Calculated properties

hydroxylated monoclinic HfO2(-111), with 2.3 terminal OH and 2.3 bridging OH per nm², F atom (bonded to C, and to Hf of the surface) of intact adsorbed CH2F2, coverage 0.76 per nm² | PBEsol ΔSCF on r²SCAN+rVV10 geometries (remark: not checked against measurements) | F 1s binding energy minus that of F bonded to C in gaseous CH₂F₂: -0.82 eV